Sc2MgZnAl2O8 (Imm2, no. 44) by PBEsol (remark: doubtful) → hole effective mass (harmonic mean over directions) 1.049 m_e